Computed values

AlCoNi (P3m1), neutral point defect v_Al, 27-atom supercell, elemental reference states by PET-OMat-S (machine-learned potential) → formation energy E_f 1.38 eV
B2 AuY (Pm-3m), neutral point defect Au_Y, supercell of 32 atoms, under gold-rich conditions by PBE (remark: doubtful: it includes the strain energy of another functional's geometry) → formation energy E_f -1.20 eV
zinc-blende GaN (F-43m), neutral N vacancy, 32-atom cell, Ga-rich by AM05 (remark: doubtful: it includes the strain energy of another functional's geometry) → formation energy E_f 2.77 eV
Hf3InN4 (Pm-3m), neutral point defect v_Hf, 64-atom supercell, elemental reference states by PET-MAD-S 1.6 (machine-learned potential) → formation energy E_f 1.67 eV
zinc-blende ZnS, neutral point defect v_S, supercell of 32 atoms, under zinc-rich conditions by RPBE (remark: doubtful: it includes the strain energy of another functional's geometry) → formation energy E_f 1.26 eV
rock-salt InN (Fm-3m), neutral In-on-N antisite, 32-atom cell, In-rich by PBEsol → formation energy E_f 7.17 eV
ordered Ga0.75Al0.25P0.75As0.25 (R3m), neutral point defect v_As, 32-atom supercell, elemental reference states by PBEsol → formation energy E_f 3.41 eV
ClPZr (P3m1), neutral point defect v_Cl, +2.4% biaxial (0001) strain, 27-atom supercell, elemental reference states by LDA (remark: doubtful: it includes the strain energy of another functional's geometry) → formation energy E_f 4.12 eV
ordered AlSe0.5S0.5 (P-6m2), neutral point defect v_S, 32-atom supercell, elemental reference states by PBE+D3(BJ) → formation energy E_f 3.94 eV
ordered ZrVGe0.5Si0.5 (P4mm), neutral interstitial vanadium, 24-atom supercell, elemental reference states by r²SCAN+rVV10 → formation energy E_f 4.51 eV
tetragonal spinel lithium zinc niobate, neutral point defect O_i, 28-atom supercell, elemental reference states by PBE (remark: doubtful: it includes the strain energy of another functional's geometry) → formation energy E_f 1.42 eV
C2PbSi (R3m), neutral point defect Li_i, biaxially strained by -1% in the (0001) plane (ordered-cell indices), supercell of 28 atoms, chemical potentials of the pure elements by PBE+D3(BJ) (remark: doubtful: it includes the strain energy of another functional's geometry) → formation energy E_f 0.56 eV
cesium chlorostannate (Fm-3m), neutral point defect v_Cl, 36-atom supercell, elemental reference states by LDA → formation energy E_f 2.52 eV
Mo3W4 (I4/mmm), neutral point defect v_W (next to 8 Mo), supercell of 35 atoms, under tungsten-rich conditions by r2SCAN (remark: doubtful) → formation energy E_f 3.29 eV
Al2InP3 (Imm2), neutral point defect Al_In, 30-atom supercell, elemental reference states by PBEsol → formation energy E_f -0.69 eV
In5GaP4As2 (P1), neutral As vacancy (next to 4 In), 24-atom cell, from the pure elements by MACE-MPA-0 (machine-learned potential) → formation energy E_f 1.95 eV
MoSSe (P-6m2), neutral S interstitial, 24-atom cell, from the pure elements by PBE+D2 (remark: doubtful: it includes the strain energy of another functional's geometry) → formation energy E_f 2.22 eV
Ge3Si11 (R3m), neutral point defect v_Ge (next to 3 Ge and 1 Si), supercell of 42 atoms, under germanium-rich conditions by r2SCAN (remark: doubtful: it includes the strain energy of another functional's geometry) → formation energy E_f 2.73 eV
C49 hafnium digermanide, neutral point defect v_Ge (8-fold site), supercell of 30 atoms, under germanium-rich conditions by PBEsol → formation energy E_f 1.07 eV
MgCd2Zn3O6 (P3m1), neutral Zn interstitial, 36-atom cell, from the pure elements by PBE → formation energy E_f 1.73 eV
GaSe, neutral Ga vacancy (site 1 of 3) in a sheet, 36-atom cell, Ga-rich by PBE (remark: doubtful: it includes the strain energy of another functional's geometry) → formation energy E_f 2.30 eV
ordered Sn0.5GeSi1.5N4 (Pm), neutral point defect Si_Ge (site 1 of 2), 42-atom supercell, elemental reference states by PBE+D3 (remark: doubtful: it includes the strain energy of another functional's geometry) → formation energy E_f -2.66 eV
ordered Sc0.25In0.25Al0.5N (P3m1), neutral point defect v_Al (site 2 of 2), 32-atom supercell, elemental reference states by r2SCAN → formation energy E_f 8.61 eV
Ni2Si (Pnma), neutral Si vacancy, 24-atom cell, Ni-rich by PET-OMat-S (machine-learned potential) → formation energy E_f 0.72 eV